Calculations on TaRuP2 (space group Pmm2) (keeping the TaNbP2 lattice) with PBEsol yield a density of states within about 0.2 eV of the Fermi level of 0.623 states/eV per atom.

Calculations on Pb2ZrSnO6 (space group Pmm2) (+1% biaxial strain in the (001) plane, other dimensions held) with PBE yield a mean distance to the nearest neighbour of 2.150 Å, a shortest distance from Zr to its first shell of neighbours of 1.976 Å and a longest distance from Zr to its first shell of neighbours of 2.264 Å.

Calculations on NbCu (space group P-6m2) with PET-OMat-S (machine-learned potential) yield a volume of 16 Å³ per atom.

With MACE-MPA-0 (machine-learned potential), we obtain for KLaSi4 (space group Pmmm) (+3% biaxial strain in the (100) plane) a volume of 23 Å³ per atom.

Calculations on a 2D sheet of TaSnSSe3 with PBE yield a mean distance to the nearest neighbour of 2.561 Å, a height between the outermost atoms of 3.183 Å, a lattice constant a of 3.699 Å, a lattice constant b of 6.743 Å and a mean distance from the Ta site to its 6 nearest neighbours of 2.598 Å.

With r2SCAN+rVV10, we obtain for WMoTe4 (space group P-6m2) (remark: doubtful: it includes the strain energy of another functional's geometry) an energy of formation of -0.2 eV per atom.

Calculations on WMoO6 (space group Imma) (biaxially strained by +3% in the (001) plane, cell otherwise fixed) with HSE06@PBE yield a calculated band gap of 1.7 eV.

Calculations on Sn2HfRuO6 (space group Fm-3m) with WC yield a density of states within about 0.2 eV of the Fermi level of 0.306 states/eV per atom, a spin polarisation near the Fermi level of -75.84 % and a largest spin moment on one atom of 1.187 μB.

With optB86b-vdW, we obtain for ZrTiNbN3 (space group P3m1) a density of states within about 0.2 eV of the Fermi level of 0.401 states/eV per atom.

Calculations on AuCu3Ge4 (space group P2/m) (uniaxial strain ε = +3% along [100]) with LDA yield a density of states within about 0.2 eV of the Fermi level of 0.355 states/eV per atom.

With GFN1-xTB (tight binding), we obtain for BP (space group P-6m2) a shear modulus (Hill average) of 37.36 GPa, a Young's modulus (Hill average) of 96.23 GPa, an elastic constant C11 of 411.7 GPa, an elastic constant C12 of 155.6 GPa and an elastic constant C13 of 2.34 GPa. In the lab, BP (F-43m) shows a shear modulus of 136 GPa and a Young's modulus of 324 GPa.

Calculations on HfSiC2 (space group P3m1) (uniaxial strain ε = +2% along [0001]) with PBEsol yield a lattice constant a of 3.333 Å, a lattice constant c of 5.424 Å, a density of 7.340 g/cm³, a mean distance to the nearest neighbour of 1.952 Å, a shortest distance from Hf to its first shell of neighbours of 2.078 Å and a longest distance from Hf to its first shell of neighbours of 2.242 Å.